First-principles data

bare W(110), reaction Ru(tmm)(CO)3 → C7H5O3Ru* + H* (by C-H scission; Ru(tmm)(CO)3 = tricarbonyl(trimethylenemethane)ruthenium) at a full inhibitor layer of 3-hexyne (bound by hexyne → C6H9* + ½ H2; 3.4 per nm²), 1.48 nm² cell by r²SCAN+rVV10 → reacting C-H distance at the transition state 1.40 Å, reacting H-W distance at the transition state 3.16 Å, reacting C-W distance at the transition state 2.36 Å
clean ruthenium (0001) surface, reaction Ru(EtCp)2 → C14H17Ru* + H* (by C-H scission; Ru(EtCp)2 = bis(ethylcyclopentadienyl)ruthenium) at a full inhibitor layer of hexanethiol (bound by HexSH → C6H13S* + ½ H2; 5.7 per nm²), less one molecule per cell,, surface cell area 1.57 nm² by r²SCAN+rVV10 → reacting C-H distance at the transition state 1.55 Å, reacting H-Ru distance at the transition state 2.13 Å, reacting C-Ru distance at the transition state 2.33 Å